Q: What does r2SCAN give for O6 Sc3 Y1 (P2_1/m, #11)?
A: The rms vibrational amplitude of Y in the a direction at 298 K is 0.065 Å, the RMS atomic displacement (Y, b axis, 298 K) is 0.058 Å, the u_rms,∥c(Y, 298 K) is 0.060 Å, the rms vibrational amplitude of Sc in the a direction at 298 K is 0.066 Å, the RMS atomic displacement (Sc, b axis, 298 K) is 0.062 Å and the u_rms,∥c(Sc, 298 K) is 0.062 Å.

Task: estimate the r2SCAN result for S8 V5 (C2/m, #12) (temp. 600 K).
Answer: lattice thermal conductivity (k_L) 3.2 W/m-K, lattice thermal conductivity κ_pure of isotopically pure material 3.2 W/m-K, lattice thermal conductivity including grain-boundary scattering (100 nm grains) 2.5 W/m-K, thermal diffusivity of the lattice 1.4 mm²/s, volumetric heat capacity at constant volume 2.30 MJ/(m³ K) and specific-heat-weighted anharmonic phonon linewidth in percent of frequency 2.7